Simulation summary

At the HSE06 hybrid DFT level, Sb substituting for Si (site 1 of 6) in PdNi2Si3 (space group P4mm) (1 in 24) shows a density of states within about 0.4 eV of the Fermi level of 0.266 states/eV per atom. According to GGA-PBEsol, Zr4BN3 (space group Pm-3m) has a density of states within about 0.4 eV of the Fermi level of 0.296 states/eV per atom. At the HSE06 hybrid DFT level, MnRhP (space group P31m) shows a density of states within about 0.4 eV of the Fermi level of 0.356 states/eV per atom, a spin polarisation near the Fermi level of -18.79 % and a largest spin moment on one atom of 3.892 μB. According to r2SCAN+SOC, the Ta(Y) defect in YPd7 (space group Fm-3m) (1 in 4) (remark: doubtful) has a density of states within about 0.4 eV of the Fermi level of 0.947 states/eV per atom. According to r2SCAN meta-GGA, Ti2CrIr (space group P4/mmm) has a density of states within about 0.4 eV of the Fermi level of 0.726 states/eV per atom, a shear modulus (Hill average) of 94.79 GPa, a Young's modulus (Hill average) of 247.7 GPa, an elastic constant C11 of 343.8 GPa, an elastic constant C12 of 155.6 GPa and an elastic constant C13 of 138.0 GPa. According to r2SCAN meta-GGA, the P(B) defect (site 1 of 3) in yttrium tetraboride (space group P4/mbm) (1 in 32) has a density of states within about 0.4 eV of the Fermi level of 0.124 states/eV per atom. At the MS-PBEl level, the Co(Ru) defect in TiRuAl5 (space group P4/mmm) (1 in 4) shows a density of states within about 0.4 eV of the Fermi level of 0.409 states/eV per atom. At the r2SCAN meta-GGA level, Sn substituting for Ga in Zr4GaAl (space group P4/mcc) (1 in 4) shows a density of states within about 0.4 eV of the Fermi level of 0.972 states/eV per atom.